Calculated properties

compound; symmetry; case; functional; remark; result
the aqueous equilibrium [Sn(C3H4N2)(H2O)3]²⁺ + C3H4N2 ⇌ [Sn(C3H4N2)2(H2O)3]²⁺; -; ligand, in any protonation state: pyrazole; ωB97M-V/SMD//B3LYP-D4 with 12 explicit outer waters; "this method missed its lab check; the method's mean absolute error on like measurements is 2.5 log units; a structure keeps a stray imaginary mode"; "common logarithm of the equilibrium binding constant at 25 °C 0.2; ΔG°_rxn(25 °C) -0.9 kJ/mol"
HfO2 (hafnium dioxide); #29; Ta_{Hf}-H_{i} pair, charge 0, C1 symmetry, local vibrational mode: the highest of 3, mainly a stretch of Ta-H; RPBE at r²SCAN's lattice; -; harmonic vibrational frequency 1789 cm-1
Si0.5Ge0.5(100)-(2×1) with one H on each dimer atom, then O added at 6.5 per nm²; -; recoil ejection of O from the surface, T = 0 K, cell area A = 1.22 nm², E_recoil = 12.02 eV, outward and ⊥ surface, O bound to 2 substrate Si atoms, height −1.21 Å relative to the topmost atom, single trajectory; r²SCAN molecular dynamics; -; "out-of-plane kinetic energy of the oxygen atom at 4.59 fs 10.14 eV; out-of-plane kinetic energy of the oxygen atom at 9.86 fs 6.85 eV; out-of-plane kinetic energy of the oxygen atom at 15.27 fs 4.35 eV; out-of-plane kinetic energy of the oxygen atom at 23.46 fs 2.51 eV; out-of-plane kinetic energy of the oxygen atom at 34.49 fs 1.31 eV; out-of-plane kinetic energy of the oxygen atom at 50.24 fs 0.51 eV"
amorphous In-Ga-Zn-O (In:Ga:Zn = 1:4:1); -; O atom (bonded to 3 Ga and 1 Zn at 1.95 to 2.02 Å), defect-free, melt-quenched sample 6; HSE06 on r²SCAN geometries; "such values missed their lab check; a learned potential made the glass"; ¹⁷O quadrupolar coupling constant C_Q -2.02 MHz
amorphous In-Ga-Zn oxide (In:Ga:Zn = 2:1:3); -; "O atom (bonded to 2 In and 2 Zn; 3.07 Å from the defect) at interstitial H (charge -1; as a hydroxyl; nearest metals In at 2.5 Å, In at 2.5 Å, Zn at 2.9 Å, In at 2.9 Å and Zn at 3.0 Å)"; r2SCAN; "not checked against measurements; a learned potential made the glass; metals trap two of the electrons, and in HSE06 such forms are almost never as stable as charge +1; includes a lasting rearrangement of the glass; without the cell's charged background, about 0.2 eV higher per unit of positive charge; with the core hole its sign may differ"; "initial-state contribution to the O 1s binding energy shift from the average over O atoms in the defect-free film -0.04 eV; O 1s BE shift (initial state only, same atom, defective minus pristine) -0.17 eV"
amorphous In-Ga-Zn-O (In:Ga:Zn = 3:1:1); -; "Ga atom (bonded to 4 O; 3.69 Å from the defect) at an O vacancy (charge 0; the missing O was bonded to 3 In; nearest metals In at 1.7 Å, In at 1.9 Å, In at 2.0 Å, In at 3.6 Å and Zn at 3.7 Å)"; LAK on r²SCAN geometries; "such values missed their lab check; a learned potential made the glass; the sign means little, as η is near 1"; ⁷¹Ga NMR quadrupolar coupling parameter C_Q 22.8 MHz
dmbd adsorbed on Al/Ru-terminated RuAl(110); -; dmbd: 2,3-dimethylbutadiene; RPBE//rev-vdW-DF2; the same calculation in rev-vdW-DF2 missed its lab check; "surface binding energy of the adsorbate, Eb (negative if bound) -0.76 eV; E_form using CH4 gas and H2 gas as references 5.75 eV"
removal of NiPr2 from gaseous TaCl4(NiPr2) to leave TaCl4; -; -; r²SCAN-D4//ωB97X-D3(BJ); not checked against measurements; bond dissociation energy (BDE) at 0 K 3.14 eV
bare monoclinic ZrO2(-111); -; "C atom (bonded to 2 H and 2 C; one of 2 alike) of intact adsorbed BuSH, coverage 0.75 per nm²"; r²SCAN+rVV10; at best metastable, as a reacted form is lower; "bond distance R(C–H) 1.10 angstrom; C–C bond length 1.52 angstrom; height h above the top non-H atom of the adsorbate-free slab 2.6 angstrom"
bare Mo(110); -; band of the antisymmetric C-H stretch of CH3 bonded to Al and Mo (one mode per cell) at the reacting site after the step AlMe3 → AlMe2* + Me*, 1.1 nm² cell; rev-vdW-DF2; "not checked against measurements; the product may have lower forms"; integrated IR absorption intensity per cell, polarised along the surface normal 0.1 km/mol
iridium thermal ALD on the Ir(111) surface by alternating IrCl(CO)3 and N2O pulses; -; doses: 10 Pa for 2 s then 100 Pa for 10 s, with 5 s purges; a mean-field microkinetic model on optB88-vdW//rev-vdW-DF2 (worse than guessing on published processes); "this model missed its lab check; the model has no sink for the precursor's carbon, so any that stays limits growth; self-limited growth; growth may be false, as it's under a layer whose volatility is assumed"; net Ir deposition per ALD cycle at 200 °C 1.5 atoms/nm²
HfZrO4 (HZO); #7; Cr_{Hf} center, polar orthorhombic phase, Hf and Zr in alternate (001) planes, charge 0, spin 1, about C1 symmetry, nucleus: O with 1 Cr at 1.87 Å and 2 Zr at 2.08 to 2.21 Å, 1.87 Å from the atom with the most spin; HSE06; -; "Fermi contact hyperfine coupling a_iso of ¹⁷O 3.50 MHz; ¹⁷O dipolar hyperfine coupling T (A∥ = a_iso + 2T) -4.28 MHz; ¹⁷O quadrupolar coupling constant CQ -4.27 MHz; electric field gradient asymmetry parameter 0.73; ∫(ρ↑ − ρ↓) dV over the atom's Voronoi cell -0.012 electrons; spin-up minus spin-down s occupation in the atom's PAW sphere -0.001 electrons"